DFT results

Cu2ZnGeSeS2Te [Cm] was studied in r2SCAN (remark: doubtful: the gap is so narrow that the bands may be inverted), where its electron effective mass equals 0.09 m_e. Within r2SCAN, V6Mo [R-3] ((0001) biaxial strain, ε = -1.5%) (remark: without LO-TO splitting) is found to have a highest zone-center phonon of 262 cm-1.